wurtzite AlN co-doped with Ca (12.5% of cation sites) and Zr (12.5% of cation sites), fully relaxed, one Al$_{36}$Ca$_6$Zr$_6$N$_{48}$ SQS, uniform switching through the layered hexagonal (P6_3/mmc) structure by DFT-r2SCAN (remark: not checked against measurements) => switching barrier 180.0 meV per formula unit, energy of the reversed state relative to the start, with the dopants left in place -9.2 meV per formula unit, spontaneous polarization (half the charge switched along c) 115.4 μC/cm²
wurtzite Zn0.67Mg0.33O with Ge on 2.08% of the cation sites and compensating vacancies on 2.08% of the cation sites, stress-free, one quasi-random Zn30Mg16GeO48 cell, lowest unconstrained path found for polarization reversal in 48 formula units by DFT-PBEsol (remark: not checked against measurements) => switching barrier 39.8 meV per formula unit
polar orthorhombic (Pca21) HfO$_2$ with Ni on 3.12% of the cation sites and compensating vacancies on 1.56% of the O sites, stress-free, single Hf$_{31}$NiO$_{63}$ special quasirandom structure, lowest-barrier path found without constraints for polarization reversal in 32 formula units by r2SCAN+rVV10 (remark: not checked against measurements) => switching barrier 57.0 meV per formula unit
wurtzite AlN co-doped with Mg (25% of cation sites) and Ta (12.5% of cation sites), film orientation (0001), +1% biaxial strain, single quasi-random Al$_{30}$Mg$_{12}$Ta$_6$N$_{48}$ supercell, lowest unconstrained path located for switching 48 formula units by r2SCAN+rVV10 (remark: not checked against measurements) => switching barrier 60.4 meV per formula unit